Computed values

[DFT (PBEsol)] PbClF [F-43m, #216]: magnetic moment per atom = 0.0 μB per atom
[DFT (r2SCAN)] RbRhO2 [R-3m]: average volume per atom = 14 A^3/atom
[r2SCAN+rVV10] Bi2Yb [I4/mmm, #139]: average volume per atom = 33 A^3/atom
[r2SCAN+rVV10, from the optical spectrum] Mg3InS4 [P4/mmm]: plasma frequency of the conduction electrons = 3.52 eV
[DFT (r2SCAN)] CdAc2O4 [I4/mmm, #139]: density = 8.78 g cm⁻³, E_hull (compound itself excluded from the hull) = 51 meV/atom, cohesive energy (E_coh) = 5.66 eV atom⁻¹
[DFT (r2SCAN)] Cd4N2Te [R3, #146]: ε∞ (r2SCAN) = 6.43
[hybrid DFT (HSE06)] Ca2Rb2SbAs [P4mm, #99]: calculated Eg = 2.1 eV
[DFT (r2SCAN)] ErTeI [Pmmn, #59], temperature: 300, carriers: holes, doping: 19: second-best-axis μp at 300 K computed with AMSET = 35 cm² V⁻¹ s⁻¹, AMSET electrical conductivity at 300 K for a hole concentration of 10¹⁹ cm⁻³ = 97 S/cm, deformation potential E_def of the valence band = 2.0 eV
[r2SCAN+rVV10] Ba2Na5O [P-3m1, #164]: formation enthalpy = -0.6 eV atom⁻¹
[DFT (r2SCAN)] Sr2Mg15Hg2 [R-3m]: magnetic moment per atom = 0.0 μB per atom
[r2SCAN+rVV10] CuLi3Si [P-6m2, #187]: magnetic moment per atom = 0.1 μB per atom
[r2SCAN+rVV10] NaGe6As6 [C2/m, #12]: formation enthalpy = -0.1 eV atom⁻¹
[DFT (r2SCAN)] Al7Li [P4/mmm, #123]: room-temperature resistivity = 5 μΩ cm
[r2SCAN+rVV10] Tl2Se3Cl2 [P2, #3]: average volume per atom = 28 A^3/atom
[DFT (r2SCAN)] Nb2WO8 [Cm], no spin: density = 5.31 g cm⁻³, cohesive energy (E_coh) = 6.59 eV atom⁻¹
[hybrid DFT (HSE06)] PdBaS2 [Cmcm, #63]: calculated direct gap Eg^dir = 1.20 eV